Calculated properties

We ran r2SCAN meta-GGA on an O atom (bonded to 2 Ga and 1 Zn; 3.85 Å from the defect) at an O vacancy with one H 2.9 Å away (charge -1; as H on metal; the missing O was bonded to 1 In, 1 Ga and 2 Zn; the metals nearest to the vacant site are Ga at 1.7 Å, In at 1.9 Å, Zn at 2.2 Å, Zn at 2.3 Å and In at 3.6 Å) in amorphous In-Ga-Zn oxide (In:Ga:Zn = 3:2:1) (remark: not checked against measurements; a learned potential made the glass; it may ionize in a larger cell; metals trap two of the electrons, and in HSE06 such forms are almost never as stable as charge +1; without the cell's charged background, about 0.2 eV higher per unit of positive charge; with the core hole its sign may differ) and found that its initial-state O 1s binding-energy shift (relative to its element's mean in the defect-free film) is 0.23 eV and its initial-state O 1s binding-energy shift (relative to the same atom without the defect) is -0.10 eV.
We ran rev-vdW-DF2 on AlH3(N(CH3)3) adsorbed on Al/Ir-terminated IrAl(110) precovered with 9.8 F per nm² (1.02 nm² of surface per periodic cell) (remark: the surface itself rearranges; a bond is so stretched that an adsorbate may be little more than its pieces; the layer rearranges into a lower form than its reference; it may split as it lands; the layer has a lower arrangement that the search missed; the search may have missed a lower arrangement of the layer; may include a further rebuilding of the surface) and found that its net Bader charge on the adsorbate is 1.07 e, its work function change on adsorption is -1.89 eV and its highest harmonic wavenumber of the adsorbate is 3085 cm-1.
We ran r2SCAN on HSE06 geometries on a complex of a sulfur dopant on a nitrogen site and a boron vacancy defect in cubic boron nitride (charge -1, spin 1/2, about C3v symmetry, nucleus: B with 4 N at 1.55 to 1.57 Å, 6.09 Å from the atom with the most spin, mean of 3 alike) and found that its quadrupole coupling eQVzz/h of ¹¹B is -0.22 MHz and its net spin on the atom (in its Voronoi cell) is 0.002 electrons.
When Fe on Hf's site in monoclinic HfO2 (space group P21/c) is calculated with HSE06 hybrid DFT (remark: this charge state isn't settled), the distance from the Fe atom to its nearest neighbour, O (charge -2) is 2.07 Å and the displacement of the Fe atom from the lattice site (charge -2) is 0.08 Å.
We ran r2SCAN-D4/SMD//B3LYP-D4 on the aqueous oxidation of the Si-H bond of Si(OH)3-H by peracetic acid with HF (stepwise oxidation by 1 molar preassociated etchant with 3 added explicit waters) (remark: this method missed its lab check; the change with temperature is unreliable) and found that its log10 of the Eyring rate per bond in s⁻¹ (80 °C, 1 mol/L of preassociated etchant) is 3.3.
We ran r2SCAN+rVV10//rev-vdW-DF2 on the surface reaction N2H4(ads) → NH2NH(ads) + H(ads) on Cp-covered Rh(211) (1.7 Cp nm⁻²) (1.78 nm² of surface per periodic cell) (remark: the same calculation in rev-vdW-DF2 missed its lab check on clean surfaces' barriers; the search may have missed a lower arrangement of the layer; any barrier to entering the layer is left out; the slab's lower magnetic state isn't used) and found that its energy of the transition state relative to the gas-phase reactant is -0.98 eV.
When the band of the bend of OH bonded to two Al (the highest in wavenumber of 3 such; one mode per cell) at the reacting site before the step O-H* + SiPh(OMe)3 → O-SiPh(OMe)2* + MeOH on hydroxylated α-Al2O3(0001), with 15.3 bridging OH per nm² (1.4 nm² cell) is calculated with rev-vdW-DF2 (remark: not checked against measurements), the infrared intensity (per cell, field normal to the surface) is 2.3 km/mol.
We ran RPBE//rev-vdW-DF2 on RuF5(ads) → RuF4(ads) + F(ads) over F-precovered (10.3 per nm²) Ru/Si-terminated RuSi(110) of the CsCl type (0.97 nm² of surface per periodic cell) (remark: the surface itself rearranges; the layer rearranges into a lower form than its reference; an adsorbed state may be short-lived; the layer has a lower arrangement that the search missed; counts from the reactant's rearranged layer; the top may be too high, as its layer is in a higher form than the reactant's; the search may have missed a lower arrangement of the layer; may include a further rebuilding of the surface; the layer is metastable; no saddle was found on the path) and found that its energy of the proposed path's top above the adsorbed reactant is 0.12 eV.
When an In atom (neighbours O at 2.06, 2.12, 2.20 and 2.21 Å; H at 1.79 Å; nearest metal Zn at 3.25 Å; 1.79 Å from the defect) at an O vacancy holding one H (charge +1; as H on metal; the missing O was bonded to 4 In; nearest metals In at 2.1 Å, In at 2.2 Å, In at 2.4 Å, In at 2.8 Å and Zn at 3.7 Å) in a-In-Zn-O (cation ratio In:Zn = 2:1) is calculated with r2SCAN meta-GGA (remark: such values missed their lab check, which had only other elements; a learned potential made the glass; the structure isn't a minimum in HSE06), the quadrupole coupling C_Q of ¹¹⁵In is -236 MHz and the field-gradient asymmetry η is 0.14.
We ran r2SCAN with HSE06 band edges on a copper dopant on an yttrium site in YAG (yttrium aluminum garnet) (space group Ia-3d, No. 230) (remark: less sure for a partly filled d or f shell; the host's gap may be too narrow; this method missed its lab check) and found that its transition level above valence band (0/-1) is 1.67 eV, its transition level below conduction band (0/-1) is 4.59 eV, its transition level above valence band (-1/-2) is 4.07 eV and its transition level below conduction band (-1/-2) is 2.18 eV.
When the Si recoil in Si2N2O (disilicon dinitride oxide) (sinoite structure, c < b < a, PKA bonded to 3 N and 1 O, 200-atom cell, 0 K, recoil along [-1 -0.34 0.94], 36° from the nearest bond direction, impact parameter 0.9 Å to the N atom 3.8 Å ahead) is calculated with r2SCAN molecular dynamics, the farthest excursion of the struck atom (after a recoil of 11.9 eV) is 1.01 Å, the farthest excursion of the struck atom (after a recoil of 17.2 eV) is 1.56 Å, the farthest excursion of the struck atom (after a recoil of 20.6 eV) is 2.60 Å, the farthest excursion of the struck atom (after a recoil of 24.8 eV) is 3.13 Å, the farthest excursion of the struck atom (after a recoil of 29.7 eV) is 4.13 Å and the farthest excursion of the struck atom (after a recoil of 32.6 eV) is 5.71 Å.
When gaseous Ir(OH)3F3 is calculated with ωB97M-V//ωB97X-D3(BJ) (remark: strong spin-orbit coupling is left out), the energy of the doublet relative to the quartet is 30.3 kJ/mol.
We ran rev-vdW-DF2 on Ni(CH3CH(CH2)NC(CH3)NCH(CH3)CH3) adsorbed on Ni/Si-terminated NiSi(010) (axes b < a < c) (remark: this method missed its lab check) and found that its formation energy (against Ni(s), CH4(g), NH3(g) and H2(g)) is 3.99 eV.
We ran r2SCAN on PBEsol geometries on a random distribution of Mo on the Si sublattice of MoSi2 (molybdenum disilicide) (space group I4/mmm, No. 139) (18% of Si sites or 12.2 defects per 100 total sites, initial magnetic moments parallel) (remark: a cell changed shape, which a film might not allow; this functional tends to overestimate metals' moments; relaxed without spin) and found that its mean size of an atom's magnetic moment is 0.00 μB and its largest size of an atom's magnetic moment is 0.00 μB.
When an extra Y atom in amorphous TiO2 (charge +3, Fermi level at mid-gap, mean over cells' lowest sites) is calculated with DD-PBE0 on r2SCAN geometries (remark: not checked against measurements; a learned potential made the glass; the glass settled further in some cells), the solution energy (against a free Y atom) is -13.44 eV.
We ran PBEsol on r2SCAN+rVV10 geometries on a short-circuited TiN(111)/Hf0.5Zr0.5O2(001)/TiN(111) capacitor with a polar Pca2_1 film and Ti-terminated electrodes (8 cation planes thick, ordered alloy, rock-salt TiN strained to fit the film, abrupt single-domain model, polarization counted from cubic fluorite, with Y in place of all the outermost cations and 1/2 O removed for each outermost cation at its top interface, polarized away from the top interface) (remark: not checked against measurements; the film became distorted at an interface; the reference film became distorted at an interface) and found that its shift of the top interface's electron barrier from the stoichiometric interface's is 0.83 eV.
When an O atom (bonded to C and Si; one of 3 alike) of intact adsorbed Si(OEt)4 on surface of dried amorphous SiO2, with exposed Si atoms under strain and 1.4 free OH per square nanometre (adsorption density 0.69 nm⁻²) is calculated with HSE06 ΔSCF on r2SCAN+rVV10 geometries (remark: its lab check passed, but had no case like this; one small patch, and a learned potential made the glass; the surface is metastable, as it has a lower form; at best metastable, as a reacted form is lower), the core-level O 1s binding energy (from the vacuum level of the adsorbate-free surface, calibrated to one measured line) is 538.71 eV and the core-level O 1s binding-energy shift (relative to the substrate's own line) is 0.55 eV.
We ran HSE06 hybrid DFT on a complex of a gallium dopant on an indium site and a nitrogen dopant on an oxygen site in cubic indium(III) oxide (charge +3, spin 1, on the In site with 6 O at a mean 2.19 Å, about C1 symmetry, nucleus: In with 6 O at 2.09 to 2.44 Å, 3.3 Å from the atom with the most spin) (remark: the ground state is unsure) and found that its quadrupole coupling eQVzz/h of ¹¹⁵In is 209 MHz, its field-gradient asymmetry η is 0.22, its net spin on the atom (in its Voronoi cell) is 0.007 electrons, its net s spin on the atom (in its PAW sphere) is 0.001 electrons, its net p spin on the atom (in its PAW sphere) is 0.003 electrons and its net d spin on the atom (in its PAW sphere) is 0.003 electrons.
We ran transition-state theory with Eckart tunneling on PBE0-D3(BJ)//ωB97X-D3(BJ) (ωB97X-V for some structures) on the gas-phase reaction MoO2(acac)2 + SiH3NHSiH3 → MoO2(N(SiH3)2)(acac) + Hacac (second reactant: a molecular model of an imide bridge; surface modeled: silicon nitride; Hacac: acetylacetone (enol), acac: acetylacetonate) (remark: not checked against measurements) and found that its log10 of the rate constant in cm³ molecule⁻¹ s⁻¹ (100 °C, high-pressure limit) is -18.3, its log10 of the rate constant in cm³ molecule⁻¹ s⁻¹ (200 °C, high-pressure limit) is -17.8, its log10 of the rate constant in cm³ molecule⁻¹ s⁻¹ (300 °C, high-pressure limit) is -17.4 and its log10 of the rate constant in cm³ molecule⁻¹ s⁻¹ (400 °C, high-pressure limit) is -17.0.
We ran r2SCAN meta-GGA on palladium diffusion along the (10-11)[1-210] symmetric tilt grain boundary in hexagonal close-packed ruthenium (remark: this method missed its lab check) and found that its migration barrier of the pair of substitutional Pd and a vacancy on Ru sites (along [1-210]) is 2.06 eV and its migration barrier of the pair of substitutional Pd and a vacancy on Ru sites (along [10-1-2]) is 2.67 eV.
We ran r2SCAN meta-GGA on a complex of a cadmium vacancy defect and hydrogen at an interstitial site in CdTe (cadmium telluride) (defect charge of +1) (remark: such values missed their lab check, which had only other elements) and found that its initial-state Te 3d binding-energy shift from the perfect crystal (one atom 5.1 Å from the defect's centre, the lower in value of 2 sorts there) is 0.18 eV, its initial-state Te 3d binding-energy shift from the perfect crystal (mean over 2 atoms 5.1 Å from the defect's centre, the higher in value of 2 sorts there) is 0.38 eV, its initial-state Cd 3d binding-energy shift from the perfect crystal (one atom 5.1 Å from the defect's centre, the lower in value of 2 sorts there) is 0.00 eV, its initial-state Cd 3d binding-energy shift from the perfect crystal (one atom 5.1 Å from the defect's centre, the higher in value of 2 sorts there) is 0.60 eV, its initial-state Cd 3d binding-energy shift from the perfect crystal (mean over 2 atoms 5.2 Å from the defect's centre, the lower in value of 2 sorts there) is 0.19 eV and its initial-state Cd 3d binding-energy shift from the perfect crystal (one atom 5.2 Å from the defect's centre, the higher in value of 2 sorts there) is 0.60 eV.
When brittle cleavage parallel to the (111) crystallographic plane of InAs (indium(III) arsenide) (space group F-43m, No. 216) (stepped cleavage, 8.64 × 8.64 Å surface cell, γ = 60°) is calculated with PBEsol on rescaled r2SCAN geometries (remark: not checked against measurements; may depend on the slab's thickness), the relaxed work of separation (both faces together, for the lowest structure found in r2SCAN) is 1.286 J/m².
When a divacancy (V2) in cubic diamond (carbon) (charge -1, spin 1/2, about Cs symmetry, nucleus: C with 3 C at 1.50 Å, 2.64 Å from the atom with the most spin) is calculated with DD-PBE0 on HSE06 geometries (remark: may be spin-contaminated), the isotropic ¹³C hyperfine coupling a is 229 MHz, the axial ¹³C hyperfine coupling b (A∥ = a + 2b) is 40.6 MHz and the net spin on the atom (in its Voronoi cell) is 0.391 electrons.
We ran r2SCAN+rVV10 on a neutral As atom on N's site in Al-adatom (2 × 2) structure of the clean AlN(0001) surface (calculated in a cell of 1.00 square nanometers) (remark: includes a rearrangement of the surface; its k-points omit Γ, so the gap may be too wide) and found that its highest occupied level of the slab (with As in the sixth atomic layer, relative to vacuum) is -4.47 eV and its lowest unoccupied level of the slab (with As in the sixth atomic layer, relative to vacuum) is -3.00 eV.
We ran ωB97M-V//r2SCAN+rVV10 with a CCSD(T) cluster correction on the etch step (*N)2(*NH)SiF + HF(g) + HF(g) → (*N)(*NH)SiF2 + *NH + HF(g) (HF breaking the Si-N back bond (to *N), with a second HF as the proton's relay) on β-Si3N4 (0001) slab with 6.0 surface NH2 and 6.0 surface NH per square nanometer (simulation cell with a 1.50 nm² cross-section parallel to the surface) (remark: not checked against measurements) and found that its reaction energy (from the separated reactants to the separated products) is 0.16 eV and its reaction energy (from the separated reactants to the adsorbed products, before desorption) is -0.15 eV.
When the reaction chd* → cyclo[CH2CHCHCHCHCH]* + H* on Ir(111) precovered with 3.1 acac per nm² (1.61 nm² cell, acac: acetylacetonate, chd: 1,3-cyclohexadiene) is calculated with harmonic transition-state theory on RPBE//rev-vdW-DF2 (remark: the layer has a lower arrangement that the search missed; the layer rearranges into a higher form than its reference, and a lower one may exist; the search may have missed a lower arrangement of the layer; may be too fast, as any rise to the separated fragments isn't counted), the log10 of the reaction probability per collision from the gas (300 °C, if the layer doesn't block it) is -33.3.
When a Zn atom (bonded to 4 O; 3.44 Å from the defect) (the higher in coupling of 2 such) at an O vacancy holding two H (charge +2; as one H on metal and a hydroxyl; the missing O was bonded to 2 Ga and 1 Zn; nearest metals Zn at 1.7 Å, Ga at 1.8 Å, Ga at 3.0 Å, Ga at 3.1 Å and Ga at 3.6 Å) in amorphous Ga-Zn oxide (Ga:Zn = 1:1) is calculated with LAK on r2SCAN geometries (remark: such values missed their lab check; a learned potential made the glass; includes a lasting rearrangement of the glass), the quadrupole coupling C_Q of ⁶⁷Zn is 23.2 MHz.
When a shorted capacitor of wurtzite Al0.67Sc0.33N (0001) on Mo(110) and under Ru(0001) (8 cation planes thick, ordered alloy with zigzag chains of the rarer cation, bcc Mo and hcp Ru strained to fit the film, abrupt single-domain model, polarized toward the top interface) is calculated with TASK on r2SCAN+rVV10 geometries (remark: the same calculation in HSE06 missed its lab check), the electron barrier (interface that the polarization points away from) is 1.41 eV, the electron barrier (interface that the polarization points toward) is 2.00 eV, the hole barrier (interface that the polarization points away from) is 2.59 eV and the hole barrier (interface that the polarization points toward) is 2.00 eV.
We ran ωB97M-V/C-PCM//B3LYP-D4 on the aqueous cleavage of the Si-O bond of Si(CH2CH2CF3)(CH3)2-OSiH3 (a cluster model of a silylated oxide or low-k film) by F⁻ (3 additional explicit H₂O, etchant at 1 mol L⁻¹, associative reaction path) (remark: this method missed its lab check) and found that its Gibbs energy barrier at 25 °C (largest rise from the reactants or any minimum reached first) is 81.3 kJ/mol and its log10 of the Eyring rate per bond in s⁻¹ (25 °C, 1 mol/L of etchant) is -1.4.
We ran rev-vdW-DF2 on SiH2Cl adsorbed on Si-terminated TaSi2(10-12) precovered with 11.8 Si per nm² (1.53 nm² cell) and found that its shortest bond from adsorbate Si to surface Si is 2.34 Å, its Si-H bond length within the adsorbate is 1.49 Å and its Si-Cl bond length within the adsorbate is 2.08 Å.
When the band of the C-H stretch of CH3 bonded to C (the lower in wavenumber of 2 such; one mode per cell) at the reacting site after the step ZnEt2 → ZnEt* + Et* on adsorbate-free Mo(110) (cell covering 1.1 square nanometres) is calculated with r2SCAN+rVV10 (remark: not checked against measurements; the product may have lower forms), the infrared intensity (per cell, field normal to the surface) is 6.3 km/mol.
When a C atom (bonded to 2 H and 2 C; one of 2 alike) of intact adsorbed BuNH2 on hydroxylated m-ZrO2(-111) at a bridging OH coverage of 4.5 nm⁻² (adsorption density 0.75 nm⁻²) is calculated with HSE06 ΔSCF on r2SCAN+rVV10 geometries (remark: not checked against measurements; a bond of the surface opens), the core-level C 1s binding-energy shift (relative to C bonded to 2 H and 2 C in gaseous BuNH2, a mean over 2 such atoms) is -0.79 eV.